[DFT-r2SCAN] Ca3SiO5 (tricalcium silicate) (space group P63mc): largest component of the Pockels tensor = 1.90 pm/V, maximum electro-optic figure of merit n³r = 9.93 pm/V, highest n³r normalized by the relative permittivity in the field direction = 0.73 pm/V
[DFT-r2SCAN] Ba2Cu2SeSF2 (space group P4mm): largest component of the Pockels tensor = 0.91 pm/V, maximum electro-optic figure of merit n³r = 10.2 pm/V, highest n³r normalized by the relative permittivity in the field direction = 0.75 pm/V
[DFT-r2SCAN] Al5P3Se3 (space group Pmm2): largest component of the Pockels tensor = 1.40 pm/V, maximum electro-optic figure of merit n³r = 22.5 pm/V, highest n³r normalized by the relative permittivity in the field direction = 2.45 pm/V
[r2SCAN and r2SCAN+rVV10] In2SeS2 (space group I41md): largest component of the Pockels tensor = 2.44 pm/V, maximum electro-optic figure of merit n³r = 24.3 pm/V, highest n³r normalized by the relative permittivity in the field direction = 3.70 pm/V
[r2SCAN and r2SCAN+rVV10] Ba4As2S (space group I-42d): largest component of the Pockels tensor = 1.89 pm/V, maximum electro-optic figure of merit n³r = 38.6 pm/V, highest n³r normalized by the relative permittivity in the field direction = 1.79 pm/V
[DFT-r2SCAN] Ag2BeSiS4 (space group I-4): largest component of the Pockels tensor = 2.44 pm/V, maximum electro-optic figure of merit n³r = 34.4 pm/V, highest n³r normalized by the relative permittivity in the field direction = 4.10 pm/V
[DFT-r2SCAN] cristobalite-type boron phosphate (space group I-4): largest component of the Pockels tensor = 0.79 pm/V, maximum electro-optic figure of merit n³r = 3.19 pm/V, highest n³r normalized by the relative permittivity in the field direction = 0.67 pm/V
[DFT-r2SCAN] ABW-type CsAlSiO4: largest component of the Pockels tensor = 0.49 pm/V, maximum electro-optic figure of merit n³r = 1.94 pm/V, highest n³r normalized by the relative permittivity in the field direction = 0.28 pm/V